Simulation summary

Formula; Symmetry; Theory; Refractive index at 589 nm (at 46° from b); Refractive index at 589 nm (at 49° from b); Refractive index at 589 nm (at 26° from c)
AgCo(SO4)2; P-1; r2SCAN+U shifted to the HSE06 gap; 2.14; 2.36; 2.60